the reaction Al(N(CH3)2)2(Me-amd)* → Al(N(CH3)2)(Me-amd)* + N(CH3)2* on Al/Cu-terminated η2-CuAl(001) (axes b < c < a) (Me-amd: N,N'-dimethylacetamidinate) was studied in rev-vdW-DF2 (remark: this method puts whole depositions too far uphill), where its reaction energy with each species adsorbed separately equals 0.06 eV.
the reaction Ni(tmeda)Cl2* + Al(CH3)3* → Ni(tmeda)Cl* + Al(CH3)3Cl* on Al-terminated Ni2Al3(10-11) (tmeda: tetramethylethylenediamine) was studied in r2SCAN+rVV10//rev-vdW-DF2 (remark: this method puts whole depositions too far uphill), where its reaction energy with each species adsorbed separately equals -0.29 eV.
the reaction N2H4* → NH2NH* + H* on Rh(111) precovered with 1.3 (Cp) per nm² (1.57 nm² cell) was studied in RPBE//rev-vdW-DF2 (remark: not checked against measurements), where its reaction energy with each species adsorbed separately equals -0.29 eV.
Within optB88-vdW//rev-vdW-DF2, decomposition of surface-bound Ir(cyclo-CH2CH2CHCHCH2CHCHCH) to adsorbed Ir and adsorbed cyclo-CH2CH2CHCHCH2CHCHCH on iridium (100) (remark: this method puts whole depositions too far uphill) is found to have a reaction energy with each species adsorbed separately of -0.14 eV.
SiH3CH3* → CH3* + SiH3* on silicon-terminated C54-TiSi2(111) with 3.7 preadsorbed N(CH3)2/nm² (surface cell area 1.36 nm²) was studied in r2SCAN+rVV10//rev-vdW-DF2 (remark: not checked against measurements), where its reaction energy with each species adsorbed separately equals 0.39 eV.
cyclo[C(CH2CH3)CH2CH2CH2CH2]* → cyclo[C(CH2CH3)CH2CH2CH2CH]* + H* on Al/Ru-terminated RuAl(110) was studied in optB88-vdW//rev-vdW-DF2 (remark: not checked against measurements), where its reaction energy with each species adsorbed separately equals -0.68 eV.
Within RPBE//rev-vdW-DF2, SiIOCH(CH3)2* → CH3CH(CH3)O* + SiI* on Si/Ti-terminated Ti5Si3(0001) (remark: not checked against measurements; the program warned about an electronic state) is found to have a reaction energy with each species adsorbed separately of -0.45 eV.
Within optB88-vdW//rev-vdW-DF2, the reaction Hhfac* → hfac* + H* on Al/Cu-terminated θ-CuAl2(101) (Hhfac: hexafluoroacetylacetone (enol), hfac: hexafluoroacetylacetonate) (remark: not checked against measurements; the surface itself rearranges) is found to have a reaction energy with each species adsorbed separately of -0.68 eV.
the surface reaction CCNH_ads → CCN_ads + H_ads on single-crystal Pt(111) was studied in rev-vdW-DF2 (remark: not checked against measurements), where its reaction energy with each species adsorbed separately equals 0.00 eV.
Within HSE06-D3(BJ)//r2SCAN+rVV10, the reaction O-H* + SiH3(NiPr2) → O-SiH3* + HNiPr2 (first ligand exchange) on hydroxylated monoclinic HfO2(001), with 7.6 bridging OH per nm² (1.06 nm² cell) (remark: not checked against measurements; other bonds change too) is found to have an energy of the separated products relative to the separated reactants of -0.92 eV, a reaction energy ΔE from non-interacting reactants to adsorbed products, desorption not included of -1.78 eV and an energy of desorption of the volatile reaction product of 0.86 eV.
the surface reaction BHN(C(CH3)(NCH3))(CH3)(ads) → Me-amd(ads) + BH(ads) on Co(0001) (Me-amd: N,N'-dimethylacetamidinate) was studied in optB88-vdW//rev-vdW-DF2 (remark: not checked against measurements), where its reaction energy with each species adsorbed separately equals 0.50 eV.
NH3* + F* → NH2* + HF* on Ru(0001) (11.8 F/nm² precoverage) (surface cell area 1.02 nm²) was studied in optB88-vdW//rev-vdW-DF2 (remark: not checked against measurements; an adsorbed state may be short-lived), where its reaction energy with each species adsorbed separately equals 0.64 eV.
the reaction Al(C2H5)Br2* → Al(C2H5)Br* + Br* on Al-terminated D023-ZrAl3(110) was studied in rev-vdW-DF2 (remark: this method puts whole depositions too far uphill), where its reaction energy with each species adsorbed separately equals -0.08 eV.
Within r2SCAN+rVV10//rev-vdW-DF2, CH2C(CH2)NC* → CH2CCH2* + CN* on Ni/Si-terminated NiSi(111) (remark: not checked against measurements) is found to have a reaction energy with each species adsorbed separately of -0.51 eV.
Within RPBE//rev-vdW-DF2, the reaction Ni(dmap)* → Ni* + dmap* on Al-terminated NiAl(100) (dmap: 1-dimethylamino-2-propoxide) (remark: this method puts whole depositions too far uphill) is found to have a reaction energy with each species adsorbed separately of 0.19 eV.
the reaction SiH3CH3* → CH3* + SiH3* on Si-terminated IrSi(011) (axes b < a < c) precovered with 8.9 CH3 per nm² (surface cell area 1.57 nm²) was studied in rev-vdW-DF2 (remark: not checked against measurements; the layer rearranges into a lower form than its reference; the layer has a lower arrangement that the search missed), where its reaction energy with each species adsorbed separately equals 0.21 eV.
the reaction C2H2* → 2 CH* on Al/Co-terminated CoAl(110) precovered with 7.7 Al(CH3) per nm² (0.91 nm² cell) was studied in RPBE//rev-vdW-DF2 (remark: not checked against measurements; may include the slab's own magnetism), where its reaction energy with each species adsorbed separately equals 0.10 eV.
The reaction Si-O + H2 → Si-H + H-O of one molecule with one Si-O bond in amorphous MgSiO3 (lowest found in a search over such bonds) was studied in r2SCAN+rVV10 (remark: this method missed its lab check on reaction energies; a learned potential made the glass; the search is unsure in glasses with a metal), where its reaction energy ΔE referenced to the isolated molecule and the bare glass, negative if favorable equals 0.35 eV.
Within r2SCAN+rVV10, the etch step (*N)2(*NH)SiF + HF(g) → (*N)(*NH)SiF2 + *NH (HF breaking the Si-N back bond (to *N)) on a-Si3N4 surface at coverages of 4.3 nm⁻² for NH2 and 4.3 nm⁻² for NH (attack on the 1.78 Å bond of the Si with pre-reaction bonds to F (1.61 Å) and N (1.70, 1.78, 1.82 Å), in a cell of 1.16 nm²) (remark: not checked against measurements; its edge-sharing tetrahedra may be unusually reactive; one patch of a glass that a learned potential made; one site of one small amorphous model; the surface is metastable, as it has a lower form) is found to have a ΔE (separated reactants → product) of -1.39 eV.
Within r2SCAN+rVV10, the reaction O-H* + Zr(NEtMe)4 → O-Zr(NEtMe)3* + HNEtMe (first ligand exchange) on a-InGaZnO4 (6.9 OH/nm²) (1.16 nm² supercell) (remark: not checked against measurements; one patch of a glass that a learned potential made) is found to have a final-state energy with the by-product desorbed, referenced to the isolated reactants (best site found) of -2.46 eV.
the dissociation of adsorbed SiClF3 into adsorbed SiF3 and adsorbed Cl on the Si-terminated (021) surface of ZrSi2 (c < a < b setting) was studied in r2SCAN+rVV10//rev-vdW-DF2 (remark: not checked against measurements), where its reaction energy with each species adsorbed separately equals -1.60 eV.
Within optB88-vdW//rev-vdW-DF2, the reaction MoH* → Mo* + H* on Mo/Si-terminated tetragonal MoSi2(110) (remark: this method puts whole depositions too far uphill) is found to have a reaction energy with each species adsorbed separately of 0.28 eV.
Within HSE06-D3(BJ)//r2SCAN+rVV10, the etch step (*Ge)(*Si)(*SiF)SiF + F(g) → Si-F-Si, with the radical bridging the two atoms whose bond has parted (F• breaking the Si-Si dimer bond; Ge in place of one of the site's Si neighbours) on Si(100)-(2×1):F with one F on each dimer atom (1.18 nm² surface cell) (remark: not checked against measurements; the product isn't quite the equation's) is found to have a lowest reaction energy found among the sites, separated reactants to product of -3.84 eV.
The etch step *Ga + *AsH + HF(g) + NH3(g) → *Ga-F + *AsH-H + NH3(g) (HF splitting its H-F bond over Ga and AsH, with NH3 as the proton's relay) on GaAs(110) terminated by one OH per top Ga and one H per top As (1.35 nm² surface cell) was studied in HSE06-D3(BJ)//r2SCAN+rVV10 (remark: not checked against measurements; other bonds change too; the surface is metastable, as it has a lower form), where its net reaction energy including product desorption, relative to the separated reactants equals 1.15 eV and its final-state energy before desorption, relative to the separated reactants equals 0.39 eV.